DFT results

With r2SCAN meta-GGA, we obtain for AlB2-type titanium diboride a unit-cell edge length a of 3.025 Å, a c-axis length of 3.223 Å, a theoretical density of 4.519 g/cc, an average nearest-neighbor distance of 1.956 Å and a shortest interatomic distance of 1.746 Å. Measurements on TiB2 (P6/mmm) find a = 3.032, c = 3.231 Å (hexagonal) and a density of 4.52 g/cm³ (AlB2 type, X-ray density).
With HSE06 hybrid DFT, we obtain for the (110) surface of trinickel boride (Ni3B) (I-4, #82) (d_slab = 11.8 Å) a calculated band gap of 0.00 eV. In the lab, bulk Ni3B (Pnma) shows a band gap of 0 eV (a metal, no gap).